K2SbNbO6 (space group Pmm2), -3% biaxial strain in the (100) plane, other dimensions held | r2SCAN | calculated VBM–CBM gap 2.07 eV
tetragonal ordered Ga0.8Al0.2As (space group I-4) | PET-OMat-S (machine-learned potential) | lowest zone-centre optic mode frequency (negative when imaginary) 85.61 cm^-1
cubic ordered Ca0.5Sr0.5SnO3 (space group Fm-3m) | LDA | electron band mass 0.21 m0
orthorhombic IrLa2Sn4 (space group Amm2) | PBEsol | longest Sn bond length in the first coordination shell 3.300 angstrom
orthorhombic ordered Mg0.75Zn0.25O (space group Cmmm), uniaxial strain ∥ [010]: -2.4% | PET-OMat-S (machine-learned potential) | lowest zone-centre optic mode frequency (negative when imaginary) 134.0 cm^-1
rhombohedral Co8MoNb2Ta (space group R3m), +2% biaxial strain parallel to (0001) | MACE-MPA-0 (machine-learned potential) | elastic strain energy 10.46 meV/atom | mean in-plane stress σ∥ (positive = tensile) 6.508 GPa
CoNiO4, sheet, +2% uniaxial strain along a shortest lattice vector | WC | work function 7.78 eV
hexagonal CrNbSe2 (space group P-6m2), +1% biaxial strain parallel to (10-10) | RPBE (remark: not the ground state) | net magnetization 1.06 Bohr magnetons per atom
Zr2TiGeO8 (space group Cm), -1.2% biaxial strain in the (010) plane | SevenNet-0 (machine-learned potential) | atomic volume 13.5 Å³ per atom
trigonal HgMn2S3 (space group P3m1) | PBE (remark: doubtful: it includes the strain energy of another functional's geometry) | formation energy -0.36 eV/atom
tetragonal Al2LaO6Y (space group I-42m), under an applied pressure of 4.5 GPa | PBEsol | electron band mass 0.61 m0
orthorhombic Cd2O3Zn (space group Imm2) | SevenNet-0+D3(BJ) (machine-learned potential) | B0 111 GPa
tetragonal CGe3 (space group P-4m2), uniaxial strain ∥ [100]: +2% | PW91 | calculated VBM–CBM gap 0.00 eV
hexagonal ordered InSe0.5S0.5 (space group P-6m2) | LDA | elastic constant C13 18.30 GPa | elastic constant C33 49.01 GPa | elastic constant C44 11.92 GPa | VRH Poisson's ratio 0.284
cubic BiCsO3 (space group Pm-3m) | PBEsol | unit cell dimension a 4.341 angstrom | density 7.913 g/cc | average nearest-neighbor distance ⟨dNN⟩ 2.350 angstrom | min. Bi–1NN distance 2.171 angstrom | longest Bi bond length in the first coordination shell 2.171 angstrom
tetragonal AgFeO4Sb (space group P4322) | PBE+U | atomic volume 13.3 Å³ per atom